DFT results

[LDA] Al3P2As (P3m1): average volume per atom = 20.8 Å^3/atom